[RPBE ΔSCF on r2SCAN+rVV10 geometries] adsorbate-free Cu(111), Cl atom (bonded to Al, and to Cu of the surface; Cl-Al 2.20 Å, Cl-surface Cu 2.60 Å) of intact adsorbed Al2Cl6, coverage 1.14 per nm² (remark: not checked against measurements; partly dissociated, with a bond stretched by over 18%; at best metastable, as a reacted form is lower): Cl 2p3/2 binding energy shift relative to Cl bonded to Al in gas-phase Al2Cl6 (work function of the adsorbate-free surface added) = -2.89 eV
[rev-vdW-DF2] adsorbate-free AlN(10-10), ordered monolayer of the carboxylic acid C12H24O2 (R-COOH → RCOO* + H*, R = undecyl, H* on a surface anion), 3.24 molecules per nm², 1 per cell (remark: this kind of calculation missed its lab check): monolayer thickness d between the uppermost atoms of the uncoated substrate and of the molecules, neglecting H = 11.1 Å